First-principles data

| Crystal | Space group | Functional | Remark | Result |
|---|---|---|---|---|
| BaMgGeSe4 | P4/nbm | LDA | doubtful: it includes the strain energy of another functional's geometry | formation enthalpy -1.08 eV per atom |
| Hf2O | P-3m1, trigonal | WC | - | electronic density of states near the Fermi level (within about 0.2 eV) 0.240 states/eV per atom; ⟨vF⟩ 6.482 10⁵ m/s |